DFT results

At the GGA-PBEsol level, Sc4Zr intermetallic (I4/m) shows an elastic constant C33 of 88.45 GPa, an elastic constant C44 of 43.02 GPa, a polarization-averaged intraband plasma energy of 2.868 eV, an ab-plane unscreened plasma frequency of 2.890 eV, a c-axis Drude plasma frequency of 2.824 eV and an orientation-averaged ρλ product of 14.81 10⁻¹⁶ Ω m².